* ethylenediamine-promoted aqueous Si-Si hydrolysis in Si(SiH₃)F₂-SiH₃ (Si cluster model), microsolvated by 3 extra waters, 1 mol/L etchant, associative route: ωB97M-V/C-PCM//B3LYP-D4 (remark: this method missed its lab check; in ωB97M-V/SMD it lies below a neighboring minimum, so is no barrier from that side) G(TS2) − G(separated reactants) for H transfer at 25 °C -6.1 kJ mol⁻¹
* oxidation of the Ga–As bond in GaAs (modeled as the cluster Ga(OH)₂(H₂O)-AsH₂) by H₂O₂ together with H₃O⁺ in water, 1 mol dm⁻³ preassociated etchant, 3 further water molecules treated explicitly, oxidation in more than one elementary step: r2SCAN-D4/SMD//B3LYP-D4 (remark: this method missed its lab check; in ωB97M-V/SMD it lies below a neighboring minimum, so is no barrier from that side; includes the metal's uptake of water; the metal may hold too few waters) relative Gibbs energy of TS2 (2 H transfers, 25 °C, separated reactants = 0) -295.3 kJ mol⁻¹
* oxidative attack of aqueous HO₂⁻ on the Ge–Si bond of the Ge(SiH₃)(OH)₂–SiH₃ cluster model of SiGe, 1 further explicit water, etchant at 1 mol/L, multistep oxidation: DLPNO-CCSD(T)/CBS//B3LYP-D4 plus ωB97M-V/SMD solvation (remark: this method missed its lab check; no saddle was found, so a constrained structure stands in for it; with so few waters the separated reactants lie too high, so the etchant seems too reactive) Gibbs energy at 25 °C of the second transition state, where the germanium–silicon bond breaks, referenced to infinitely separated reactants -9.9 kJ mol⁻¹
* Si–N bond cleavage by HF together with H₃O⁺ in the silicon nitride cluster model Si(OH)₃-NHSiF₃ in aqueous solution, 1 M pre-complexed etchant, +3 explicit H2O, associative route: r2SCAN-D4/SMD//B3LYP-D4 (remark: this method missed its lab check; in ωB97M-V/SMD it lies below a neighboring minimum, so is no barrier from that side) G(TS2) − G(separated reactants) for H transfer at 25 °C 24.6 kJ mol⁻¹
* Si–O bond-breaking reaction of the SiO₂ model cluster Si(OSiH₃)F₂-OSiH₃ with HF and H₃PO₄ in water, 1 M pre-complexed etchant, +3 explicit H2O, associative route: ωB97M-V/SMD//B3LYP-D4 (remark: this method missed its lab check; in ωB97M-V/SMD it lies below a neighboring minimum, so is no barrier from that side) G(TS2) − G(separated reactants) for H transfer at 25 °C 34.7 kJ mol⁻¹
* oxidation of the Ge–Si bond in the SiGe cluster model Ge(SiH₃)(OH)₂-SiH₃ by H₂O₂ in aqueous solution, explicit solvation by 6 extra waters, 1 molar etchant, oxidation in more than one elementary step: LC-ωPBE-D3(BJ)/SMD//B3LYP-D4 (remark: this method missed its lab check; no saddle was found, so a constrained structure stands in for it) Gibbs energy at 25 °C of the second transition state, where the germanium–silicon bond breaks, referenced to infinitely separated reactants 75.5 kJ mol⁻¹
* breaking of the Si-C bond in a cluster model of SiC or SiCO, Si(OH)₂F-CH₂SiH₃, through acid hydrolysis with H₃O⁺ in water, 3 extra explicit H2O, [etchant] = 1 M, direct route, no adduct: r2SCAN-D4/SMD//B3LYP-D4 (remark: this method missed its lab check; no saddle was found, so a constrained structure stands in for it; probably too high, as the hydronium must stay beside the bond) Gibbs energy of the second transition state relative to the separated reactants (Si-O forms, Si-C breaks and H transfer, 25 °C) 160.5 kJ/mol
* the aqueous cleavage of the Si-Br bond of Si(SiH3)3-Br (a cluster model of silicon after a halogen's etch) by water (helped by F⁻), 3 further explicit waters, etchant at 1 mol/L, associative path: ωB97M-V/C-PCM//B3LYP-D4 (remark: this method missed its lab check; in ωB97M-V/SMD it lies below a neighboring minimum, so is no barrier from that side) free energy of the second transition state (Si–Br bond breaking and 2 hydrogen transfers) with respect to the isolated reactants at 25 °C -10.5 kJ mol⁻¹
* aqueous cleavage of the Ge-F bond of [GeF5-F]²⁻ by water (helped by HF), reactants plus 3 explicit H2O, etchant conc. 1 M, dissociative mechanism: ωB97M-V/SMD//B3LYP-D4 (remark: this method missed its lab check; no saddle was found, so a constrained structure stands in for it; continuum solvation is poor at so high a charge) relative free energy of TS2 at 25 °C (Ge-O bond formation, separated reactants taken as zero) 81.3 kJ mol⁻¹
* aqueous cleavage of the Si-O bond of Si(CH2Cl)(OH)2-OSiH3 (a cluster model of a low-k film or a silane's monolayer) by HF, microsolvated by 3 extra waters, 1 mol/L etchant, associative route: ωB97M-V/C-PCM//B3LYP-D4 (remark: this method missed its lab check; in ωB97M-V/SMD it lies below a neighboring minimum, so is no barrier from that side) G(TS2) − G(separated reactants) for H transfer at 25 °C 44.5 kJ mol⁻¹, relative Gibbs energy of TS3 (Si-O scission, 25 °C, separated reactants = 0) 39.7 kJ mol⁻¹
* aqueous cleavage of the B-O bond of B(OH)2-OPO(OH)2 (a cluster model of borophosphosilicate glass) by water, associative reaction in pure water with 3 more waters included explicitly: LC-ωPBE-D3(BJ)/SMD//B3LYP-D4 (remark: this method missed its lab check; in ωB97M-V/SMD it lies below a neighboring minimum, so is no barrier from that side) G(TS2) − G(separated reactants) for H transfer at 25 °C -8.1 kJ mol⁻¹
* the aqueous cleavage of the Si-O bond of Si(CH3)(OH)2-OH (a cluster model of a low-k organosilicate) by HF, 3 further explicit waters, etchant at 1 mol/L, associative path: ωB97M-V/C-PCM//B3LYP-D4 (remark: this method missed its lab check; in ωB97M-V/SMD it lies below a neighboring minimum, so is no barrier from that side) relative Gibbs energy of TS2 (2 H transfers, 25 °C, separated reactants = 0) 68.3 kJ mol⁻¹, relative Gibbs energy of TS3 (Si-O scission, 25 °C, separated reactants = 0) 24.4 kJ mol⁻¹